When C49 HfSi2 (Cmcm) is calculated with SOGGA, the lowest optical phonon at the zone centre (negative if imaginary) is 119.6 cm⁻¹.